Computed values

Crystal, Symmetry, Functional, Remark, Result
PdGa6La, P4/mmm, DFT (r2SCAN), -, electrical resistivity at 300 K 23.4 uOhm cm
CoFeCrGe, F-43m, optB86b-vdW, doubtful, density of states within about 0.2 eV of the Fermi energy 1.149 states/eV per atom; average vF 1.439 10⁵ m/s; spin polarization near EF 5.08 %; largest local spin magnetic moment μ_spin 2.344 μ_B
SnPd2AgMg2, C2/m, DFT-PBEsol, doubtful: the reference from which the result counts may be unsound, "energy of mixing ΔE_mix (reference states: Mg2Pd3Sn and Mg2Ag3Sn, both in space group P-3m1) -9.244 meV per atom"
CaBa3Se4, Cmmm, DFT (LDA), -, hole effective mass (harmonic mean over directions) 0.413 mₑ; polycrystalline shear modulus in the Voigt-Reuss-Hill approximation 25.86 GPa; VRH Young's modulus 65.45 GPa; Poisson's ratio (Hill) 0.265; longitudinal wave speed cL in a polycrystal 4.008 km/s; polycrystalline transverse sound velocity 2.265 km/s